Simulation summary

1. dissociation step *Si(CH₃)₂ → *SiCH₃ + *CH₃ on the (111) facet of Pt: optB88-vdW//rev-vdW-DF2 (remark: the same calculation in rev-vdW-DF2 missed its lab check) E_TS − E_IS, with the adsorbed reactant as initial state 0.47 eV
2. RuSi [#221], substitutional Sb on the Si site: r²SCAN (remark: not checked against measurements) solution energy of Sb relative to bulk Sb and bulk Si 3.05 eV
3. the intermediate in the aqueous cleavage of the Si-O bond of Si(OSiH3)(OH)2-OSiH3 (a cluster model of SiO2) by OH⁻, 2 further explicit waters, etchant at 1 mol/L, associative path; at this point: adduct: B3LYP-D4/C-PCM internuclear distance of the scissile Si–O bond to the leaving group 1.769 Å
4. fluorine-terminated m-HfO₂(-111) with a F surface density of 18.3 nm⁻², reaction Hf(N2H4)* + N2H4(g) → Hf(N2H4)2* at a top Hf atom (originally bonded to 6 F; already out on the surface, 6.3 Å from its lattice site), on a reconstructed surface, cell area 1.31 nm²: RPBE//r2SCAN+rVV10 (remark: not checked against measurements; the surface has many rebuilt forms, and lower ones may exist; the surface is metastable, as it has a lower form) reaction energy of the ligand uptake step -1.14 eV
5. wurtzite ZnO, substitutional As on the Zn site, total spin moment of 0 μB in the +3 charge state and 1 μB in the +2 charge state: DD-r2SCAN + one-dimensional multiphonon theory with HSE06 coupling (remark: one charge is never the lowest (negative U); from an extrapolated curve; near or past the s-wave limit, so it only shows fast capture; such values missed their lab check badly, and real capture can be far faster) direct nonradiative multiphonon electron capture cross section at T = 300 K, initial charge state +3 1.8e-12 cm²
6. SiO₂/Al₀.₂₅Ga₀.₇₅N (polar faces), Al atom (bonded to 1 O at 1.80 Å and 3 N at 1.85 to 1.88 Å; bonded to the added O; 1.5 Å into the Al0.25Ga0.75N from the interface at the N face (000-1) of Al0.25Ga0.75N) at an N dangling bond (backed by two Ga and one Al) with O in place of the N (charge 0; 1.1 Å into the Al0.25Ga0.75N from the interface at the N face (000-1) of Al0.25Ga0.75N) in a stack: HSE06 ΔSCF (remark: atoms' shifts narrowly missed their lab check; one small model of the interface; the frozen core made Al's shifts 12% off in test molecules) Al 2p binding energy shift referenced to the average in the interior of defect-free Al₀.₂₅Ga₀.₇₅N 0.16 eV
7. bixbyite In₂O₃, substitutional Be on the In site, charge +1, spin 1, on the In site with 6 O at a mean 2.19 Å, about C1 symmetry, nucleus: O with 3 In at 2.14 to 2.27 Å, with the most spin, mean of 2 alike: PBEsol on HSE06 geometries (remark: a lower, rearranged state exists) isotropic hyperfine interaction with the oxygen-17 nucleus -12.2 MHz, uniaxial hyperfine constant b of the oxygen-17 nucleus (A∥ = a + 2b) -44.4 MHz, oxygen-17 quadrupole coupling constant (QCC) -7.10 MHz, Voronoi spin population of the atom 0.608 electrons
8. m-HfO₂, substitutional Lu on the Hf site complexed with substitutional F on the O site, energetically preferred configuration in each charge state: DD-r2SCAN (remark: the supercell may bias an open shell's anisotropy; not checked against measurements) lowest eigenvalue of the elastic dipole tensor in charge state +1, with the Fermi level at the VBM (positive for lattice expansion) 4.1 eV, median eigenvalue of P_ij for q = +1 and E_F = E_v (positive = lattice expansion) 6.9 eV, largest elastic dipole eigenvalue at charge +1, Fermi energy at the valence-band maximum (positive if the lattice expands) 8.8 eV
9. β-Si₃N₄(0001) functionalized with NH₂ at 6.0/nm² and NH at 6.0/nm², loss peak (mostly the N-H stretch of weakly hydrogen-bonded NH bonded to two Si) in the infrared difference spectrum (after less before, reacting groups only, field normal to the surface, 20 cm-1 line width) of the step N-H* + N-HfCl3* → (N)2HfCl2* + HCl (earlier: HfCl4 binds at N-H and loses Cl as HCl), simulation cell of 1.5 nm²: r2SCAN+rVV10 (remark: such values missed their lab check in r2SCAN+rVV10; the product may have lower forms) harmonic normal-mode frequency 3493 cm⁻¹
10. zincblende GaAs, substitutional Si on the As site complexed with antisite Ga on the As sublattice, charge +1, spin 1, about Cs symmetry, nucleus: As with 4 Ga at 2.42 to 2.47 Å, 4.03 Å from the atom with the most spin, mean of 2 alike: r2SCAN on HSE06 geometries (remark: the ground state is unsure) Voronoi spin population of the atom 0.056 electrons
11. α-cristobalite SiO₂(101) at a hydroxyl coverage of 4.9 nm⁻² (one OH per silanol Si), reaction Zr-O-H* + GaMe3 → Zr-O-GaMe2* + CH4 (next cycle's ligand exchange; following O-H* + ZrCl4 → O-ZrCl3* + HCl and then O-ZrCl3* + H2O → O-ZrCl2(OH)* + HCl and then O-ZrCl2(OH)* + H2O → O-ZrCl(OH)2* + HCl and then O-ZrCl(OH)2* + H2O → O-Zr(OH)3* + HCl; the grafted Zr is bonded to one O and one OH of the surface), simulation cell of area 1.63 nm²: transition-state theory on HSE06-D3(BJ)//r2SCAN+rVV10 (remark: r2SCAN+rVV10 missed its lab check on barriers) lg(k/s⁻¹) for passage over the barrier from the adsorbed state at 300 °C 6.7, lg(k/s⁻¹) for passage over the barrier from the adsorbed state at 400 °C 7.6
12. shorted MIM capacitor with a wurtzite Al₀.₆₇Sc₀.₃₃N(0001) dielectric and Mo(110) electrodes, 8 cation planes thick, ordered alloy with zigzag chains of the rarer cation, bcc Mo strained to fit the film, single domain, with 1/3 F added for each outermost cation at its top interface, polarized away from the top interface: r2SCAN+rVV10 (remark: not checked against measurements; an interface reacted) zero-field P_z of the mid-film structure (layered hexagonal reference) 107.4 μC/cm², electric displacement field at the center of the film 108.2 μC/cm², mid-film ε_⊥ (vs. bulk clamped to the film's in-plane lattice) 0.2 %
13. wurtzite AlN co-doped with 25% Mg and 25% Hf on the cation sublattice, with the dopants restricted to every other basal plane, σ = 0, Al₂₄Mg₁₂Hf₁₂N₄₈ cell, uniform +P → layered hexagonal → −P switching: r2SCAN+rVV10 (remark: this method missed its lab check; real films switch at far lower fields) intrinsic coercive field from the maximum slope of the switching path, forward 10.0 MV/cm, backward-switching intrinsic E_c, from the steepest gradient of the energy–polarization path 10.0 MV/cm
14. reaction 2 Co(acac)3(g) + 11 Si2Cl6(g) → Co2Si(s) + 21 SiCl2(g) + 9 C2H2(g) + 12 CO(g) + 24 HCl(g), acac: acetylacetonate: optB88-vdW//rev-vdW-DF2 (remark: this method missed its lab check, putting depositions too far uphill) electronic energy change of the reaction, ΔE 88.28 eV, free energy change of the reaction at 200 °C, 1 bar of each gas 42.50 eV, free energy change of the reaction at 300 °C, 1 bar of each gas 34.14 eV, free energy change of the reaction at 400 °C, 1 bar of each gas 25.83 eV
15. wurtzite BeO [#186], interstitial Cr: HSE06 (remark: the guest may have taken a host atom's site) shortest Cr–O bond length, q = -1 1.93 Å, shortest Cr–O bond length, q = -2 1.88 Å
16. single Ti adatom on 1.5% biaxially tensile-strained Al(111): PBEsol (remark: not checked against measurements) adatom migration barrier for hopping in the most favorable direction 0.185 eV, E_a for exchange with a surface atom 0.421 eV